{"formula": "h-BN", "case": "C_N-H_i pair, at the measured lattice, charge -1, spin 1/2, about C3v symmetry, nucleus: B with 3 N at 1.48 Å and 1 H at 1.55 Å, 1.55 Å from the atom with the most spin", "xc": "HSE06", "remark": "this charge is never the stable one; in a test radical the isotropic part was over 25% off the all-electron value", "boron-11 hyperfine tensor eigenvalue closest to zero [MHz]": 49.4, "intermediate-magnitude principal value of A(¹¹B) [MHz]": 49.4, "largest-magnitude principal value of the ¹¹B hyperfine tensor [MHz]": 114, "part of the ¹¹B hyperfine constant a_iso due to core-electron spin polarization [MHz]": -27.2}